DFT results

When an O atom (bonded to 2 Ga and 1 Zn at 1.84 to 2.22 Å) in low-density amorphous structure of InGaZnO4 at 5.53 grams per cubic centimetre (quenched structure 1, no defects) is calculated with LAK on r2SCAN geometries (remark: such values missed their lab check; a learned potential made the glass), the C_Q(¹⁷O) is 4.59 MHz.

We ran optB88-vdW//r2SCAN+rVV10 on an inhibitor layer of butyl(dimethylamino)dimethylsilane (bound by SiMe2(nBu)(NMe2) + H* → SiC6H15* + C2H7N) on amorphous HfO2 with 6.7 OH per 100 Å² of surface (1.19 nm² of surface per supercell) (remark: r2SCAN+rVV10 missed its lab check on layers' densities and losses; one patch of a glass that a learned potential made) and found that its reaction energy per additional molecule on increasing the coverage from 0 to 0.8 nm⁻² is -1.47 eV, its reaction energy per additional molecule on increasing the coverage from 0.8 to 1.7 nm⁻² is -1.32 eV, its reaction energy per additional molecule on increasing the coverage from 1.7 to 2.5 nm⁻² is -1.07 eV and its reaction energy per additional molecule on increasing the coverage from 2.5 to 3.3 nm⁻² is -0.51 eV.